formula & space group & system & method & volume [Å³ per atom] \\
\hline
ordered ZnGa$_{0.5}$Al$_{0.5}$ & C2/m & +1.2% equibiaxial strain in (001) & PBEsol & 15.6 \\
Ga$_{4}$Al$_{3}$N$_{3}$As$_{4}$ & Imm2 & +1% equibiaxial strain in (010) & PET-OMat-S (machine-learned potential) & 17.7 \\
Y2MnPt3Si4 & P-4m2 & - & SG4 & 16.4 \\
Cu$_{2}$Al$_{5}$ intermetallic & R$\bar{3}$m & +1.6% equibiaxial strain in (0001) & PBEsol & 14.9 \\
Sc$_{2}$OS$_{2}$ & P4/nmm & - & r2SCAN & 17.3 \\
iron aluminum indium silicide Fe$_{3}$AlInSi$_{3}$ & P$\bar{1}$ & +1% equibiaxial strain in (001) & PBEsol & 12.9 \\
scandium indium sulfide ScIn$_{3}$S$_{6}$ & R$\bar{3}$ & -1% equibiaxial strain in (10$\bar{1}$0) & PET-OMat-S (machine-learned potential) & 22.3 \\
indium scandium oxide InScO$_{3}$ & R3m & - & r2SCAN & 12.9 \\